| compound | symmetry | case | method | remark | result |
|---|---|---|---|---|---|
| AuBi2 | P-3m1, No. 164 | - | r2SCAN+rVV10 | - | field gradient Vzz (Au) 6.82 ×10²¹ V/m²; field gradient's asymmetry (Au) 0.00; quadrupole coupling size (Au) 90.1 MHz; highest NQR line (Au) 45.1 MHz |
| NaVO2 | C2/m, No. 12 | - | r2SCAN | - | Neel temperature 147 K; Curie Weiss temperature -62 K |
| Ag2BeSnSe4 | I-4, No. 82 | silver-on-tin antisite defect | HSE06 | further charges may be stable | transition level above valence band (0/-1) 0.48 eV; transition level below conduction band (0/-1) 0.95 eV; transition level above valence band (-1/-2) 0.90 eV; transition level below conduction band (-1/-2) 0.53 eV |
| Sc2IrPtAl4 | Amm2, No. 38 | 193Ir Mössbauer resonance | r2SCAN | - | quadrupole splitting (Ir) -0.98 mm/s; field gradient Vzz (Ir) -5.73 ×10²¹ V/m²; field gradient's asymmetry (Ir) 0.83 |
| NiPdPt2 | R-3m, No. 166 | - | r2SCAN+SOC | - | magnetic anisotropy constant 5.28 MJ/m³; magnetic anisotropy energy 1.9 meV per magnetic atom; magnetic anisotropy field 35 T; magnetic hardness parameter 6.70; bound on the energy product 29 kJ/m³ |
| double perovskite Ba2MgWO6 | Fm-3m, No. 225 | vacant tungsten site | r2SCAN with HSE06 band edges | - | transition level above valence band (+3/+2) 1.63 eV; transition level below conduction band (+3/+2) 2.69 eV; transition level above valence band (+2/+1) 1.67 eV; transition level below conduction band (+2/+1) 2.65 eV |
| LaAuGe2 | Cmcm, No. 63 | - | r2SCAN | - | field gradient Vzz (Au) -4.13 ×10²¹ V/m²; field gradient's asymmetry (Au) 0.65 |
| Sc3Os2Al | P4/mmm, No. 123 | 189Os Mössbauer resonance | r2SCAN | - | quadrupole coupling (Os) 1.65 mm/s; field gradient Vzz (Os) 2.32 ×10²¹ V/m²; field gradient's asymmetry (Os) 0.00 |